compound & functional & remark & threshold shift [V] & added thickness [Å] & energy per cation from its crystalline oxide [eV] \\
\hline
amorphous SiO2/HfO2 with an oxide layer of 50% Mg and 50% Th & DFT (r2SCAN) & a learned potential made the glass & -0.279 & 2.32 & 0.284 \\
amorphous SiO2/HfO2 with an oxide layer of 75% Dy and 25% Mo & DFT (r2SCAN) & a learned potential made the glass & -0.325 & 3.01 & -0.137 \\
amorphous SiO$_2$/HfO$_2$ stack with an oxide layer whose cations are 75% barium and 25% ytterbium & DFT (r2SCAN) & a learned potential made the glass & -1.18 & 2.94 & -1.10 \\
amorphous SiO$_2$/HfO$_2$ stack with an oxide layer whose cations are 75% tin and 25% cerium & DFT (r2SCAN) & a learned potential made the glass & -0.170 & 2.84 & 0.749 \\